| Formula | Case | Theory | Remark | Result |
|---|---|---|---|---|
| Si adatom on the mixed Pd/Si-terminated Pd2Si(11-21) surface (Fe2P structure) | top atoms rearranged into the most stable geometry found in the bulk-terminated surface cell | r2SCAN | not checked against measurements; the crystal distorts easily, so it may depend on the cell; the path runs obliquely to this direction | imaginary frequency at the top of the migration barrier across [11-2], given as a positive number 3.2 THz |
| the Si vacancy on Si-terminated fluorite CoSi2(111) | ideal cut, lowest-energy termination | r2SCAN | not checked against measurements; this ideal face wouldn't be stable in equilibrium | magnitude of the transition-state imaginary frequency ν‡ 3.7 THz |